Simulation summary

We ran DFT-r2SCAN on L12 Ni3In (+2.4% uniaxial deformation along [001]) and found that its density of electronic states g(E) within roughly 0.2 eV on either side of the Fermi level is 0.700 states/eV per atom, its average Fermi velocity is 2.897 10⁵ m/s, its spin polarization near E_F is -63.80 %, its largest atomic spin magnetic moment is 0.368 μ_B, its E_strain is 2.818 meV atom⁻¹ and its uniaxial stress (tension positive) is 3.159 GPa. When Mo2RhCo (Pmmm) (+1.2% uniaxial deformation along [001]) is calculated with rev-vdW-DF2, the density of electronic states g(E) within roughly 0.2 eV on either side of the Fermi level is 0.664 states/eV per atom and the average Fermi velocity is 4.554 10⁵ m/s. When TiNbAl2 (Fm-3m) is calculated with DFT-PBEsol (remark: doubtful), the density of electronic states g(E) within roughly 0.2 eV on either side of the Fermi level is 1.016 states/eV per atom. We ran DFT (LDA) on RaSrF2 (R-3m) and found that its density of electronic states g(E) within roughly 0.2 eV on either side of the Fermi level is 0.302 states/eV per atom and its average Fermi velocity is 2.867 10⁵ m/s. We ran DFT-HSE06 on Mg2LaZn2 (I4/mmm) (-1% biaxial strain in the (110) plane) and found that its density of electronic states g(E) within roughly 0.2 eV on either side of the Fermi level is 0.637 states/eV per atom, its E_strain is 1.545 meV atom⁻¹ and its half-trace of the in-plane stress tensor (compression negative) is -1.105 GPa. When ZrReSeTe3 (P3m1) is calculated with rVV10, the density of electronic states g(E) within roughly 0.2 eV on either side of the Fermi level is 0.704 states/eV per atom, the G_VRH is 13.67 GPa, the Hill Young's modulus E_H is 36.64 GPa, the stiffness matrix element C11 is 82.29 GPa, the stiffness matrix element C12 is 55.27 GPa and the stiffness matrix element C13 is 12.17 GPa. When Ba2NiSi3 (Pmm2) is calculated with DFT-PBEsol, the density of electronic states g(E) within roughly 0.2 eV on either side of the Fermi level is 0.630 states/eV per atom, the G_VRH is 35.75 GPa, the Hill Young's modulus E_H is 90.09 GPa, the polarization-averaged intraband plasma energy is 3.026 eV, the directionally averaged resistivity–mean free path product is 19.68 10⁻¹⁶ Ω m² and the isotropic Poisson ratio (VRH) is 0.260. When Ta3Te (Pm-3n) is calculated with DFT-r2SCAN, the density of electronic states g(E) within roughly 0.2 eV on either side of the Fermi level is 0.490 states/eV per atom, the G_VRH is 91.63 GPa, the Hill Young's modulus E_H is 237.0 GPa, the stiffness matrix element C11 is 341.5 GPa, the stiffness matrix element C12 is 116.1 GPa and the stiffness matrix element C44 is 79.78 GPa. We ran DFT (LDA) on YSc2Ga2N5 (I4/mmm) (on the lattice of YSc2In2N5) and found that its density of electronic states g(E) within roughly 0.2 eV on either side of the Fermi level is 0.067 states/eV per atom. When ZrMo2CN2 (I4mm) (in the ZrNb2CN2 lattice) is calculated with DFT-PBEsol, the density of electronic states g(E) within roughly 0.2 eV on either side of the Fermi level is 0.476 states/eV per atom, the polarization-averaged intraband plasma energy is 5.667 eV, the in-plane Drude plasma frequency is 6.819 eV, the ħω_p,c is 1.830 eV, the directionally averaged resistivity–mean free path product is 8.887 10⁻¹⁶ Ω m² and the basal-plane ρλ is 6.210 10⁻¹⁶ Ω m². We ran MS2 on C11b Cr2Al (biaxial ε_∥ = -1.6%, (110) plane) and found that its density of electronic states g(E) within roughly 0.2 eV on either side of the Fermi level is 0.711 states/eV per atom, its average Fermi velocity is 3.263 10⁵ m/s, its E_strain is 8.436 meV atom⁻¹ and its half-trace of the in-plane stress tensor (compression negative) is -6.932 GPa. We ran r2SCAN+rVV10 on Ta2GaB (R3m) (in the Ta2GaC lattice) and found that its density of electronic states g(E) within roughly 0.2 eV on either side of the Fermi level is 0.276 states/eV per atom and its average Fermi velocity is 5.674 10⁵ m/s. When Sr2NiP (Amm2) is calculated with DFT-HSE06, the density of electronic states g(E) within roughly 0.2 eV on either side of the Fermi level is 0.631 states/eV per atom and the average Fermi velocity is 2.973 10⁵ m/s. We ran DFT-r2SCAN on Y2Rh3Zn (R-3m) and found that its density of electronic states g(E) within roughly 0.2 eV on either side of the Fermi level is 0.553 states/eV per atom, its polarization-averaged intraband plasma energy is 4.152 eV, its in-plane Drude plasma frequency is 3.869 eV, its ħω_p,c is 4.666 eV, its directionally averaged resistivity–mean free path product is 13.63 10⁻¹⁶ Ω m² and its basal-plane ρλ is 15.13 10⁻¹⁶ Ω m². We ran AM05 on IrPt (P4/nmm) (on the lattice of FePt) and found that its density of electronic states g(E) within roughly 0.2 eV on either side of the Fermi level is 1.035 states/eV per atom and its average Fermi velocity is 4.833 10⁵ m/s. We ran DFT-r2SCAN on B8 AlAs and found that its density of electronic states g(E) within roughly 0.2 eV on either side of the Fermi level is 0.155 states/eV per atom and its average Fermi velocity is 7.128 10⁵ m/s. When TaW (P4/nmm) is calculated with DFT-HSE06, the density of electronic states g(E) within roughly 0.2 eV on either side of the Fermi level is 0.503 states/eV per atom and the average Fermi velocity is 8.455 10⁵ m/s. We ran TPSS on Ca3AuN (Pm-3m) and found that its density of electronic states g(E) within roughly 0.2 eV on either side of the Fermi level is 0.514 states/eV per atom. When Y2SiS (R-3m) is calculated with HSEsol, the density of electronic states g(E) within roughly 0.2 eV on either side of the Fermi level is 0.205 states/eV per atom, the average Fermi velocity is 5.533 10⁵ m/s, the G_VRH is 47.21 GPa, the Hill Young's modulus E_H is 117.8 GPa, the stiffness matrix element C11 is 126.7 GPa and the stiffness matrix element C12 is 49.56 GPa. When HfTaNbC2 (Imm2) (biaxial ε_∥ = +1%, (001) plane) is calculated with MS-PBEl, the density of electronic states g(E) within roughly 0.2 eV on either side of the Fermi level is 0.308 states/eV per atom. When CaLaZr2O6 (R32) is calculated with WC, the density of electronic states g(E) within roughly 0.2 eV on either side of the Fermi level is 0.438 states/eV per atom. We ran DFT-PBEsol on V2NbSi2 (P4/mbm) and found that its density of electronic states g(E) within roughly 0.2 eV on either side of the Fermi level is 0.859 states/eV per atom. We ran DFT (LDA) on TiPd2 (I4/mmm) and found that its density of electronic states g(E) within roughly 0.2 eV on either side of the Fermi level is 0.684 states/eV per atom and its average Fermi velocity is 3.257 10⁵ m/s. We ran r2SCAN+D3(BJ) on Ba2TiTaO6 (P4/mmm) and found that its density of electronic states g(E) within roughly 0.2 eV on either side of the Fermi level is 0.232 states/eV per atom.